DFT results

| compound | functional | remark | electronic reaction energy [eV] | reaction free energy with each gas at 1 bar (200 °C) [eV] | reaction free energy with each gas at 1 bar (300 °C) [eV] | reaction free energy with each gas at 1 bar (400 °C) [eV] |
|---|---|---|---|---|---|---|
| overall reaction MoCl₄(g) + (4/3) (CH₃)₃CNH₂(g) → Mo(s) + (4/3) CH₃C(CH₂)CH₃(g) + (2/3) N₂(g) + 4 HCl(g) | rev-vdW-DF2 | this method missed its lab check, putting depositions too far uphill | 2.52 | -0.36 | -0.85 | -1.35 |